Calculated properties

At the DFT-LDA level, Mo4RhPt3 (Amm2) shows a DOS near EF (about ±0.2 eV) of 0.647 states/eV per atom.
At the r2SCAN meta-GGA level, AgCuCdSiSe4 (I-4) (uniaxially strained by +3.6% along [110]) shows a strain energy of 5.441 meV atom⁻¹ and a uniaxial stress σ (positive in tension) of 2.028 GPa.
At the r2SCAN meta-GGA level, Ga2AlAs2P (Cm) shows a formation energy from the elements of -0.53 eV/atom.
According to rVV10, Ga4Te3Se (P3m1) (at 4.5 GPa) has a frequency of the lowest Γ-point optical mode (negative values denote imaginary frequencies) of 28.49 cm⁻¹.
According to r2SCAN+D3(BJ), PdSe2Br2Cl4 (P-1) (P = 6 GPa) has a V/N of 22.4 Å³ per atom.
At the GGA-PBEsol level, CsNaSe (P4/nmm) (keeping the RbNaSe lattice) shows a static dielectric constant ε0 of 8.1.
At the r2SCAN meta-GGA level, MgYAu2Cd2 (P-3m1) shows a density ρ of 9.574 g cm⁻³, an average distance from each atom to its closest neighbor of 2.867 angstrom, a unit cell dimension a of 4.726 angstrom, a unit-cell parameter c of 6.565 angstrom and a mean Cd-site bond distance (CN = 10) of 3.041 angstrom.
According to PBEsol+D3(BJ), Ga5Al3Sb8 (P3m1) (remark: doubtful: it includes the strain energy of another functional's geometry) has a formation energy from the elements of -0.04 eV/atom.
At the SevenNet-l3i5 (machine-learned potential) level, Sc2CS (R-3m) shows a V/N of 15.5 Å³ per atom.
According to HSE06 hybrid DFT, AgAlTe2 (Pmn21) ((100) plane strained biaxially by +0.8%) has a computed bandgap of 0.63 eV. Experiment gives unstrained AgAlTe2 (chalcopyrite, I-42d) a band gap of 2.2 eV.
According to GGA-PBEsol, MgZn7S6O2 (P3m1) has a V/N of 17.3 Å³ per atom.
At the revTPSS level, HfCo5 (Cmmm) shows a magnetization M of 1.03 μB per atom.